Simulation summary

β-quartz germanium oxide by DFT-PBEsol -> mean electron effective mass 0.39 m_e
Li2RhInO4 in P-3m1, trigonal by SCAN -> mean electron effective mass 0.44 m_e
BaSrHfPbO6 in F-43m, cubic by DFT-r2SCAN (remark: doubtful) -> mean electron effective mass 0.40 m_e
SnZn5S6 in P3m1, trigonal by DFT-PBE -> mean electron effective mass 0.77 m_e
CaSn2CdO4 in Pm by DFT-PBE (remark: doubtful) -> mean electron effective mass 0.62 m_e
Sc4AlGaN6 in C2 by DFT-r2SCAN (remark: doubtful) -> mean electron effective mass 0.38 m_e
HfTi3O8 in Cm, monoclinic, -2.4% equibiaxial strain in (001) by DFT-PBEsol (remark: doubtful) -> mean electron effective mass 2.18 m_e
BaPbSn2O6 in Amm2, orthorhombic, +0.5% equibiaxial strain in (001) by PBE+D3(BJ) -> mean electron effective mass 0.23 m_e
B6N5P in R32, rhombohedral, pressure: 1 GPa by rev-vdW-DF2 -> mean electron effective mass 0.69 m_e
Ca2BiNbO6 in Pmm2, orthorhombic by DFT-PBEsol (remark: doubtful) -> mean electron effective mass 2.29 m_e
MnNiP2S6 in C2, monoclinic by DFT-PBEsol (remark: doubtful: the gap is so narrow that the bands may be inverted) -> mean electron effective mass 1.09 m_e
CdSnO3 in R32, +0.8% biaxial strain in the (11-20) plane by DFT-PBE -> mean electron effective mass 0.15 m_e